DFT results

Formula & System & Method & Remark & Result \\
\hline
h-BN-like Al₀.₈₃Sc₀.₁₇N with 12.5% Lu substitution on the cation sublattice, layers constrained to be planar & zero pressure, one Al₃₄Sc₈Lu₆N₄₈ SQS & PBEsol & not checked against measurements & lattice constant a 3.441 Å; cell parameter c 4.307 Å \\
F_O in low-density a-InGaZnO₄ (5.24 g/cm³) & O site with d(O–Ga) = 1.91 Å, d(O–Zn) = 1.95 Å, d(O–In) = 2.17 Å in the defect-free cell & DD-PBE0 & a learned potential made the glass; not checked against measurements; one site in one model & (+/-) level's depth below the conduction band minimum 0.40 eV \\
otherwise H-covered GaN(0001) & reaction NH3(g) + CH3* → NH2* + CH4(g) (exchange with a surface group; the molecule's H atom bonds to the surface group's C atom, and the rest of the molecule stays on the surface) at a surface B atom next to Ga, H on three top atoms in four, a neighbouring Ga bears H, 1.05 nm² cell & r2SCAN+rVV10 & not checked against measurements & adsorption energy of the reactant before it reacts (negative values mean binding) -1.94 eV; E_rxn (separated products vs. separated reactants) -0.96 eV; reaction energy from separated reactants to adsorbed products, before desorption -1.16 eV; energy of desorption of the gaseous product 0.19 eV \\
Sc-substituted m-phase Hf₀.₅Zr₀.₅O₂ (P21/c) with a Sc cation fraction of 6.25% and a compensating O-vacancy fraction of 1.56% & epitaxially strained to the (001) plane of the polar phase at +3% biaxial strain, in its own lowest-energy orientation, single Hf₁₅Zr₁₅Sc₂O₆₃ SQS & r2SCAN+rVV10 & - & mean BEC of Sc 3.89 e; mean BEC of Hf 5.13 e; mean BEC of Zr 5.22 e; mean BEC of O -2.59 e \\
P_S in free-standing puckered monolayer SnS & - & dielectric-dependent range-separated hybrid r2SCAN & - & q at EF = E_VBM + Eg/2 -1 e; stable charge state, max. 1 e; lowest stable charge state -1 e \\
hydrolytic Si–N scission mediated by aqueous H₃PO₄ in a SiF₃-NHSiH₃ cluster representing silicon nitride & plus 3 explicit H2O, etchant conc. 1 M, proceeding associatively & PBE0-D3(BJ)/SMD//B3LYP-D4 & this method missed its lab check; ωB97M-V's Si-N barriers are far below those from measured etch rates & largest free energy barrier at 25 °C measured from the reactants or any preceding minimum 40.5 kJ mol⁻¹; decadic logarithm of the Eyring–Polanyi rate per bond in s⁻¹ at 25 °C with etchant at 1 mol dm⁻³ 5.7 \\
reaction Mo(CH2CHCH2)Cp(CO)2* → Mo(CH2CHCH2)(CO)2* + (Cp)* on Mo(110) precovered with 1.7 (Cp) per nm² & surface cell area 1.75 nm² & RPBE//rev-vdW-DF2 & an adsorbed state may be short-lived; a lower path may have been missed; only an estimate, as no saddle converged; DFT didn't follow the whole path & forward activation barrier from the adsorbed reactant 2.02 eV \\
single Ta atom on freestanding 1H-WSe₂ monolayer with two adjacent Se vacancies in the top Se layer & adsorbed state reached from the upper face, periodic substrate layer of 79 atoms & HSE06+rVV10 on r2SCAN+rVV10 geometries & - & absolute HOMO level on the vacuum scale, atom side -4.73 eV; lowest unoccupied molecular orbital (LUMO) energy with respect to the vacuum on the atom's side of the sheet -3.93 eV \\
cyclo[CH(SiH₃)CHCHCHCH] ring on Si-terminated MoSi₂(112) (tetragonal phase) & - & r2SCAN+rVV10//rev-vdW-DF2 & the same calculation in rev-vdW-DF2 missed its lab check on binding energies & adsorption Gibbs free energy ΔG_ads(T, p) at T = 200 °C and p = 10 Pa, harmonic approximation -0.37 eV; adsorption Gibbs free energy ΔG_ads(T, p) at T = 300 °C and p = 10 Pa, harmonic approximation -0.08 eV; adsorption Gibbs free energy ΔG_ads(T, p) at T = 400 °C and p = 10 Pa, harmonic approximation 0.20 eV \\
the gas-phase dissociative ionization e⁻ + InCl2(PH3) → InCl(PH3)⁺ + Cl + 2 e⁻ & - & B2GP-PLYP-D3(BJ)//ωB97X-D3(BJ) & not checked against measurements & thermochemical onset at 0 K 10.31 eV \\
a-SiO₂ functionalized with OH at 4.1 groups/nm² & surface O atom (bonded to Si, and to W of the adsorbate; accepting an H bond from O; 0.6 Å below the adsorbate-free surface's top heavy atom) beside the adsorbed product of the step O-H* + O-W(NtBu)2(NMe2)* → (O)2W(NtBu)2* + HNMe2 (earlier: W(NtBu)2(NMe2)2 binds at O-H and loses NMe2 as HNMe2), adsorption density 0.69 nm⁻² & HSE06 ΔSCF on r2SCAN+rVV10 geometries & its lab check passed, but had no case like this; one small patch, and a learned potential made the glass; the surface is metastable, as it has a lower form; the product may have lower forms & O 1s XPS binding energy referred to the vacuum level of the surface before adsorption and calibrated to a single measured peak 537.50 eV; O 1s core-level shift with respect to the substrate line -0.67 eV \\
amorphous Al2O3 with 7.2 F per nm² & surface Al atom (bonded to F and 4 O, and to Cl of the adsorbate; 1.8 Å below the adsorbate-free surface's top heavy atom) beside intact adsorbed SiH2Cl2, coverage 0.90 per nm² & HSE06 ΔSCF on r2SCAN+rVV10 geometries & its lab check passed, but had no case like this; one small patch, and a learned potential made the glass; the surface is metastable, as it has a lower form; its calibration, in a metal, may not carry over & Al 2p3/2 XPS binding energy referred to the vacuum level of the surface before adsorption and calibrated to a single measured peak 81.91 eV \\